* rutile-type CoF₂, neutral Co monovacancy (V_Co), 24-atom cell: DFT-PBE total magnetization of the cell 23 μB, maximum site-projected spin moment 2.928 μB
* BaSrTi₂O₆ [#8], substitutional Ca on the Ba site (Ca_Ba), 1 in 4: AM05 (remark: doubtful: the cells may differ in a second way, such as a distortion that only some of them made, so their differences needn't come from the stated change) calculated width of the largest electronic gap close to E_F 1.857 eV, calculated highest occupied to lowest unoccupied eigenvalue gap 1.857 eV [expt.: Ba0.5Sr0.5TiO3 (alloy, Pm-3m): optical gap 3.96 eV (film)]
* Ti₂CrN₃ [#71]: PET-OMat-S (machine-learned potential) volume per atom 9.3 Å³ per atom
* MnNiP [#189], substitutional C on the P site (C_P) (next to 6 Mn and 3 Ni), 1 in 9: r2SCAN+rVV10 DOS near E_F (about ±0.4 eV) 0.511 states/eV per atom, spin polarisation of the electronic states near the Fermi level -23.74 %, total magnetization of the cell 24.3 μB, maximum site-projected spin moment 2.707 μB
* MgCoF4 [Cmmm]: DFT-PBEsol bulk modulus 104 GPa
* In₂AlP₂Sb [#44]: DFT-PBEsol electron band mass 0.06 m_0
* Cd6SSe3Te2 [P3m1], P substituting for Te (site 2 of 2), 1 in 6: DFT-PBEsol calculated highest occupied to lowest unoccupied eigenvalue gap 0.000 eV
* HfZr₂TiS₈ [#38], free-standing 2D crystal, 2 layers: PBE+D3(BJ) ⟨d_NN⟩ 2.425 Å, vertical height h between the lowest and highest atoms 13.33 Å, average spacing between adjacent layers 7.498 Å
* KNaLi₆Pb₂O₈ [#1]: DFT-PBEsol (remark: doubtful) hole effective mass (harmonic mean over directions) 3.975 m_0
* GaAl₅As₆ [#25]: HSE06@PBE calculated E_gap 2.07 eV
* MgCdS2 [P3m1], (11-20) surface, 4.1 Å film: revPBE+D3 CBM depth below vacuum 3.35 eV
* (112̄0)-oriented LuScSbBi surface [#160], 8.6 Å film: WC electron work function 3.89 eV